DFT results

Compound, Symmetry, Theory, Static k value
LiBa4AuC2O10, "I-42m, #121", PBEsol, 16